orthorhombic AlPtWNb₅ (Pmm2) was studied in vdW-DF (remark: doubtful: it includes the strain energy of another functional's geometry), where its excess enthalpy over a mechanical mixture of Pm3̄ W₆PtAl and Pm3̄ Nb₆PtAl equals 12.99 meV per atom.